DFT results

1. α-Al2O3 (R-3c), interstitial H, charge -1, S6 symmetry: RPBE at r2SCAN's lattice ⟨d(H–Al)⟩ over 2 Al neighbors of the defect H 1.659 Å
2. amorphous SiO2 with 4.1 OH groups/nm², surface O atom (bonded to Si, and to Mo of the adsorbate; 0.4 Å below the adsorbate-free surface's top heavy atom) beside the adsorbed product of the step O-H* + O-Mo(NtBu)2(NMe2)* → (O)2Mo(NtBu)2* + HNMe2 (earlier: Mo(NtBu)2(NMe2)2 binds at O-H and loses NMe2 as HNMe2), coverage 0.69 per nm²: PBEsol ΔSCF on r2SCAN+rVV10 geometries (remark: its lab check passed, but had no case like this; one small patch, and a learned potential made the glass; the surface is metastable, as it has a lower form; the product may have lower forms) binding energy Eb of the oxygen 1s level with respect to the vacuum level of the surface without adsorbates (calibrated to one measured line) 536.83 eV, O 1s binding energy shift relative to the substrate peak -1.34 eV
3. CHF3(ads) on bare β-phase Si3N4(0001), coverage 0.67 per nm², reacted: split into CHF (on N) and 2 × F (on Si), 2 C-F bonds opened: rev-vdW-DF2//r2SCAN+rVV10 (remark: not checked against measurements; the surface is metastable, as it has a lower form; other products may be lower) adsorption energy with surface reaction, referenced to the gas-phase molecule (exothermic negative) -5.11 eV
4. wurtzite-structure GaN containing 16.7 at.% magnesium and 16.7 at.% silicon relative to total cations, (0001) film at 0% biaxial strain, one quasi-random Ga32Mg8Si8N48 cell: LDA (remark: the same calculation in r2SCAN+rVV10 missed its lab check) εxx^∞ (x ⊥ c) 5.31, out-of-plane optical dielectric constant (parallel to c) 5.49
5. La-incorporated HfO2/SiO2 on Si(001), O atom (bonded to 1 Si at 1.59 Å and 1 Hf at 1.99 Å with an angle of 140°; 2.5 Å into the amorphous SiO2 from the SiO2/HfO2 interface nearest the channel's lower face) in a stack: HSE06 ΔSCF (remark: atoms' shifts narrowly missed their lab check; one small model of the interface) O 1s binding energy shift with respect to the average peak position within the amorphous SiO2 on the upper surface of the channel -1.73 eV
6. a-InGaZnO4 obtained at a quenching rate of 3 K ps⁻¹, Ga atom (neighbours O at 1.83, 1.84 and 1.88 Å; nearest metal Zn at 2.97 Å; 1.6 Å from the defect) with the most spin in its sphere at an O vacancy (charge +1; the missing O was bonded to 2 Ga and 1 Zn; nearest metals Ga at 1.6 Å, Zn at 1.7 Å, Ga at 2.1 Å, Zn at 3.6 Å and Zn at 3.6 Å): LAK on r2SCAN geometries (remark: not checked against measurements; a learned potential made the glass; the isotropic part lacks core polarization; this form is never the stable one in HSE06) isotropic hyperfine coupling a_iso of gallium-69 1468 MHz, ⁶⁹Ga principal HFCC (smallest in magnitude) 1397 MHz, ⁶⁹Ga hyperfine principal value (intermediate in magnitude) 1399 MHz, largest-magnitude principal component of the gallium-69 hyperfine interaction 1610 MHz
7. isolated N⁰–Cr⁰ atom pair, lowest electronic state found, relative to the separate atoms: scalar-relativistic r2SCAN (remark: not checked against measurements) interaction energy ΔE_int at 0.8 Å 57.64 eV, interaction energy ΔE_int at 0.9 Å 30.45 eV, interaction energy ΔE_int at 1 Å 15.35 eV, interaction energy ΔE_int at 1.1 Å 6.545 eV, interaction energy ΔE_int at 1.2 Å 1.341 eV, interaction energy ΔE_int at 1.3 Å -1.594 eV
8. a layer of atomic F on the Al/Ir-terminated IrAl(110) surface, 9.8 F atoms/nm²: r2SCAN+rVV10 on rescaled rev-vdW-DF2 geometries (remark: the same calculation in rev-vdW-DF2 missed its lab check on pure metals; the layer reconstructs the surface, and other reconstructions may be lower) mean adsorption energy per F atom (F taken from gaseous HF minus ½ H2, negative if exothermic) -0.92 eV